Simulation summary

- zinc-blende lithium iodide: PBEsol+SOC (remark: doubtful: it includes the strain energy of another functional's geometry) energy relative to the rock-salt phase 12.02 meV atom⁻¹
- PbS (space group P63/mmc): GGA-PBEsol energy relative to the rock-salt phase 64.27 meV atom⁻¹
- rock-salt silver chloride (space group Fm-3m), relaxed from P21/m: DFT-LDA energy relative to the rock-salt phase 0.04 meV atom⁻¹
- NiAs-type magnesium selenide (space group P6_3/mmc): GGA-PBE energy relative to the rock-salt phase 6.75 meV atom⁻¹